SiO<sub>2</sub> (amorphous, OH surface density 4.1/nm²), etch step (*O)SiF3 + HF(g) + MeOH(g) → *OH + CH3OH(g) + SiF4(g) (HF breaking the last Si-O back bond, with MeOH as the proton's relay; once the site has reacted with 2 HF), Si site with initial Si-F bond lengths of 1.56, 1.57 and 1.57 Å and Si-O of 1.60 Å, cleavage of the 1.60 Å bond, 1.45 nm² surface cell by HSE06-D3(BJ)//r²SCAN+rVV10 with a ωB97M-V cluster correction (remark: not checked against measurements; a better way to the gas may need less; one patch of a glass that a learned potential made; one site of one small amorphous model; the surface is metastable, as it has a lower form) -> desorption energy of both gaseous products 1.03 eV